Calculated properties

At the HSE06 hybrid DFT level, the complex formed by Ga-site Li and Ga-site Sn in β-Ga₂O₃ (space group C2/m) (charge +1, spin 1, on the Ga site with 4 O at a mean 1.84 Å and the Ga site with 6 O at a mean 2.00 Å, about Cs symmetry, nucleus: O with 2 Ga at 1.89 to 2.01 Å and 1 Li at 1.93 Å, with the most spin, mean of 2 alike) shows a local p-channel spin population (PAW-sphere projection) of 0.675 electrons.
According to HSE06 hybrid DFT, the complex formed by Zr-site Al and Hf-site Ga in ordered Hf₀.₅Zr₀.₅O₂ (space group Pc) (polar orthorhombic phase, Hf and Zr in alternate (001) planes, charge -1, spin 1/2, about C1 symmetry, nucleus: O with 1 Al at 1.98 Å, 1 Zr at 2.02 Å and 1 Hf at 2.10 Å, 2.52 Å from the atom with the most spin) (remark: this charge is never the stable one) has a local p-channel spin population (PAW-sphere projection) of 0.046 electrons.
According to HSE06 hybrid DFT, the complex formed by Al-site Ge and Al-site Zn in α-Al₂O₃ (charge +1, spin 1/2, about C1 symmetry, nucleus: O with 3 Al at 1.87 to 1.94 Å and 1 Zn at 2.08 Å, 2.58 Å from the atom with the most spin) has a local p-channel spin population (PAW-sphere projection) of 0.185 electrons.
At the HSE06 hybrid DFT level, Mo on Ge's site in rutile GeO2 (space group P42/mnm) (charge +1, spin 1/2, about D2h symmetry, nucleus: O with 3 Ge at 1.88 to 1.92 Å, 3.45 Å from the atom with the most spin, mean of 4 alike) shows a local p-channel spin population (PAW-sphere projection) of 0.004 electrons.
According to HSE06 hybrid DFT, the complex formed by In-site Mg and In-site Si in bixbyite In₂O₃ (space group Ia3̄) (charge +1, spin 1/2, on the In site with 6 O at a mean 2.18 Å and the In site with 6 O at a mean 2.19 Å, about C1 symmetry, nucleus: O with 1 Mg at 2.13 Å and 2 In at 2.13 to 2.24 Å, with the most spin) (remark: a lower, rearranged state exists) has a local p-channel spin population (PAW-sphere projection) of 0.696 electrons.
According to HSE06 hybrid DFT, Y on Hf's site next to Zr on Hf's site in HfO2 (space group Pca21) (charge 0, spin 1/2, about C1 symmetry, nucleus: O with 3 Hf at 2.13 to 2.25 Å and 1 O at 2.35 Å, with the most spin) (remark: the electron may be partly the host's own) has a local p-channel spin population (PAW-sphere projection) of 0.493 electrons.
According to HSE06 hybrid DFT, the complex formed by O-site F and Mg-site Ga in periclase (MgO) (charge +1, spin 1/2, about C4v symmetry, nucleus: O with 6 Mg at 2.07 to 2.14 Å, 3.67 Å from the atom with the most spin, mean of 4 alike) (remark: this charge is never the stable one) has a local p-channel spin population (PAW-sphere projection) of 0.001 electrons.
At the HSE06 hybrid DFT level, the complex formed by N-site O and B-site Si in c-BN (charge +1, spin 1/2, about Cs symmetry, nucleus: N with 3 B at 1.56 to 1.57 Å and 1 Si at 1.69 Å, 3.09 Å from the atom with the most spin, mean of 2 alike) (remark: this charge is never the stable one) shows a local p-channel spin population (PAW-sphere projection) of 0.008 electrons.